{"compound": "NaTeBr₄", "space_group": "No. 66", "method": "r2SCAN+rVV10", "mean net atomic charge of Na from Bader analysis [e]": 0.87, "mean net atomic charge of Te from Bader analysis [e]": 1.02, "mean net atomic charge of Br from Bader analysis [e]": -0.47}
{"compound": "C₁₂H₁₄Br₂I₄N₂Pb", "space_group": "No. 14", "method": "r2SCAN+rVV10", "electron occupation of the 4p subshell per bromine atom": 5.0, "Br 4p-band center vs. VBM (occupied states) [eV]": -2.68}
{"compound": "Pd₉VY₂", "space_group": "No. 123", "method": "DFT-r2SCAN", "Y 4d partial density of states at the Fermi level per eV per Y atom": 0.21, "V 3d partial density of states at the Fermi level per eV per V atom": 1.63, "Pd 4d partial density of states at the Fermi level per eV per Pd atom": 0.14}
{"compound": "C₃H₂N₂O₃", "space_group": "No. 14", "method": "r2SCAN+rVV10", "E above hull [meV atom⁻¹]": 99, "E_coh [eV atom⁻¹]": 5.27, "crystallographic density Dx [g/cc]": 1.81}